DFT results

Task: estimate the r2SCAN meta-GGA result for ZrNbPd₆ (space group #123).
Answer: largest atomic moment 0.71 μB, magnetisation 0.10 T, size of the spin polarisation at Fermi level 76 % and lead of parallel spins over the best other order 10 meV per magnetic atom

Task: estimate the HSE06+D3 result for InSbSe₃ (space group #62).
Answer: net moment 0.00 μB/atom